compound; system; theory; remark; number of contacts per unit area between film Hf and electrode W atoms [per nm²]; minimum distance between Hf in the film and W in the electrode [Å]; average length of interfacial contacts between Hf atoms of the film and W atoms of the electrode [Å]
MFM capacitor at V = 0 (film: Pca21 HfO2 (001), both electrodes: W (110)); 8 cation planes thick, bcc W strained to fit the film, abrupt single-domain model, polarization counted from cubic fluorite, with 1/2 N added for each outermost cation at its top interface, polarized toward the top interface, at the interface that the polarization points toward; r²SCAN+rVV10; not checked against measurements; 29.3; 2.86; 3.35
a shorted capacitor of polar (Pca21) Hf0.5Zr0.5O2 (001) between W(110) electrodes; 8 cation planes thick, ordered alloy, bcc W strained to fit the film, abrupt single-domain model, polarization counted from cubic fluorite, with Mo in place of all the outermost cations and 1 O added for each outermost cation at its top interface, polarized toward the top interface, at the interface that the polarization points away from; r²SCAN+rVV10; not checked against measurements; 13.9; 2.94; 3.48